* zinc-blende SiC, under 9 GPa pressure: GLLB-SC m_h* (harmonic average over directions) 0.520 m_e; vs experiment: SiC (3C, F-43m) at ambient pressure: hole mass 0.45 m_e
* α-Li₃Sb: PBE conduction-band effective mass 0.29 m_e